Calculated properties

Sc₅Si₃ (space group P6₃/mcm), (112̄2) facet by r²SCAN -> work function 3.49 eV
B₄NiTm (space group Pbam), (2 1 1) facet by r²SCAN (remark: on (211), next to Tm) -> barrier to splitting adsorbed H2S in r2SCAN 0.08 eV
K₂O₂Sn (space group P1̄) by G₀W₀@r²SCAN (with r²SCAN's spin-orbit coupling added) -> theoretical least direct gap by G0W0 with spin-orbit coupling 3.21 eV, theoretical excess of the least direct gap over the band gap by G0W0 with spin-orbit coupling 0.00 eV
Ca₃P₄Pd₄ (space group Immm) by r²SCAN -> shear modulus 56 GPa, Young's modulus 143 GPa